Within r2SCAN+rVV10, P4/mmm TiAl(110) on I41/amd ZrSiO4(100) (remark: this method failed a lab check: work of separation) is found to have a work of separation of 1.30 J/m².
L12 HfIr3(111)/orthorhombic BeSiN2(100) was studied in r2SCAN+rVV10, where its shortest distance across equals 2.09 Å and its interface dipole equals 0.0851 eV.
trigonal ZrTe2(0001)/trigonal La2O3(0001) was studied in r2SCAN+rVV10 with HSE06 band edges (remark: this method failed a lab check: a barrier's change between two metals on one substrate), where its electron barrier equals 3.86 eV and its hole barrier equals 1.41 eV.
Within r2SCAN+rVV10 with HSE06 band edges, Fm-3m NaI(110) on I-42d CuInSe2(101) is found to have a valence offset (film less substrate) of -1.50 eV and a conduction offset (film less substrate) of 2.23 eV.
Within r2SCAN+rVV10, orthorhombic ZrSi(010)/fcc Cu(100) is found to have a work of separation of 2.98 J/m², a shortest distance across of 2.21 Å and a contact potential of -0.0354 eV.
a film of orthorhombic Na2PtO2(011) on tetragonal AgAlS2(101) was studied in r2SCAN+rVV10 with HSE06 band edges, where its valence offset (film less substrate) equals 1.47 eV and its conduction offset (film less substrate) equals 1.47 eV.
a film of rhombohedral TlErS2(0001) on hexagonal WSe2(0001) was studied in r2SCAN+rVV10 with HSE06 band edges (remark: 4f levels left out), where its valence offset (film less substrate) equals 1.06 eV and its conduction offset (film less substrate) equals 1.46 eV.
Li2SiS3 (Cmc21) was studied in r²SCAN, where its density equals 1.95 g/cm³, its energy above competing phases equals -9 meV/atom and its cohesive energy equals 3.99 eV/atom. Experiment gives it a density of 1.97 g/cm³ (equilibrium orthorhombic, calculated from lattice parameters).
Within HSE06+SOC, Al0.1875Ga0.8125N/Al0.625Ga0.375N on Al0.1875Ga0.8125N(0001) is found to have an electron barrier from the first layer into the second of 0.534 eV, a calculated first layer's gap of 3.60 eV and a calculated second layer's gap of 4.40 eV.
a film of rhombohedral CuAlO2(01-12) on spinel ZnRh2O4(110) was studied in r2SCAN+rVV10 with HSE06 band edges, where its valence offset (film less substrate) equals -0.0754 eV and its conduction offset (film less substrate) equals 0.488 eV.
Within r2SCAN+rVV10 with HSE06 band edges, a film of rhombohedral RbLaO2(10-14) on cubic GaP(100), lattice match 2 is found to have a valence offset (film less substrate) of -2.49 eV and a conduction offset (film less substrate) of 0.0476 eV.
a film of rhombohedral NdAlO3(11-20) on cubic SrTiO3(110), lattice match 2 was studied in r2SCAN+rVV10 with HSE06 band edges (remark: 4f levels left out), where its valence offset (film less substrate) equals -0.173 eV and its conduction offset (film less substrate) equals 2.17 eV.
alpha-ditantalum carbide (P-3m1, no. 164) was studied in r²SCAN, where its formation energy equals -0.70 eV/atom. As measured, it has a formation enthalpy of -48.5 kcal/mol, or -0.701 eV/atom (298 K).
Within r2SCAN+rVV10, fcc Al(111)/orthorhombic Cu3Ge(100) is found to have a work of separation of 2.26 J/m², a shortest distance across of 2.44 Å and a contact potential of -0.715 eV.
a film of tetragonal BaAu2O4(101) on rhombohedral MgAl2Se4(0001) was studied in r2SCAN+rVV10 with HSE06 band edges, where its valence offset (film less substrate) equals -0.964 eV and its conduction offset (film less substrate) equals 0.0825 eV.
Within r2SCAN+rVV10 with HSE06 band edges, a film of β-KBiS2(10-14) on cubic CdSe(110) is found to have a valence offset (film less substrate) of -0.0323 eV and a conduction offset (film less substrate) of 0.270 eV.
Within a dielectric-dependent hybrid+SOC, the junction between BiAlxSc1−xO3 (x = 0.25) and CaSnO3 on a (001) BiAl0.25Sc0.75O3 substrate is found to have a hole barrier from the first layer into the second of 1.71 eV, a calculated first layer's gap of 3.30 eV and a calculated second layer's gap of 4.93 eV.
the junction between β-AlInxGa1−xO3 (x = 0.5) and β-AlGaO3 on a (010) β-Ga2O3 substrate was studied in a dielectric-dependent hybrid+SOC (remark: this method failed a lab check: barrier for holes), where its hole barrier from the first layer into the second equals -0.0600 eV.
Within r2SCAN+rVV10, fcc Au(111)/orthorhombic BaBr2(100) is found to have a shortest distance across of 2.74 Å and an interface dipole of 0.334 eV.
a film of zinc-blende ZnTe(110) on tetragonal Cu2ZnGeSe4(101) was studied in r2SCAN+rVV10 with HSE06 band edges, where its valence offset (film less substrate) equals 0.0367 eV and its conduction offset (film less substrate) equals 1.28 eV.
the Ga2AsSb(110)/Yb interface was studied in r2SCAN with HSE06 band edges (remark: this method failed a lab check: a barrier's change between two contacts on one III–V crystal; this method failed a lab check: a barrier's change between two nitrides or other such compounds on Si or Ge), where its electron barrier equals 0.118 eV and its hole barrier equals 0.294 eV.
Within r²SCAN, tetragonal Sc2O (I41/amd, no. 141) is found to have a work of adhesion to Al(001) by r2SCAN of 2.01 J/m², an energy of the interface with Al(001) by r2SCAN of 0.26 J/m² and a wetting ratio with Al(001) by r2SCAN of 0.94.
Within r2SCAN+rVV10, I4/mmm Mn2Au(001) on Pa-3 MgSe2(100) is found to have a shortest distance across of 2.46 Å and an interface dipole of -1.34 eV.
delafossite PtCoO2(01-12)/tetragonal GeO2(110) was studied in r2SCAN+rVV10 (remark: this method failed a lab check: work of separation), where its work of separation equals 1.46 J/m².
hcp Lu(0001)/hexagonal Sc5Ge3(0001) was studied in r2SCAN+rVV10, where its work of separation equals 2.46 J/m², its shortest distance across equals 2.80 Å and its contact potential equals -0.467 eV.
I-42d AgInTe2(001) on P21/c TaON(11-1) was studied in r2SCAN+rVV10 with HSE06 band edges, where its valence offset (film less substrate) equals 2.00 eV and its conduction offset (film less substrate) equals -0.285 eV.
Within r2SCAN+rVV10, orthorhombic BaSnS3 (Pnma, no. 62) is found to have a calculated band gap of 1.15 eV.
Within r2SCAN+rVV10 with HSE06 band edges, monolayer ZrSeS stacked on monolayer ZrSe2 is found to have an electron barrier from the lower sheet into the upper of 0.0483 eV.
Within r2SCAN+rVV10, cubic TaN(100)/ferroelectric orthorhombic ZrO2(100) is found to have a shortest distance across of 2.06 Å and an interface dipole of -1.21 eV.
The (20-1) surface plane of monoclinic dilead trioxide (Pb2O3) (P21/c, no. 14) was studied in r²SCAN, where its surface energy equals 0.51 J/m2.
Within r2SCAN+rVV10, zinc-blende ZnTe(110)/cubic ZrO2(110), lattice match 2 is found to have a work of separation of 0.574 J/m², a shortest distance across of 1.87 Å and an interface dipole of 1.26 eV.
the junction between GaAs and In0.1875Al0.0625Ga0.75P on a (001) GaAs substrate was studied in HSE06+SOC, where its electron barrier from the first layer into the second equals 0.173 eV, its hole barrier from the first layer into the second equals 0.386 eV, its calculated first layer's gap equals 1.30 eV and its calculated second layer's gap equals 1.86 eV.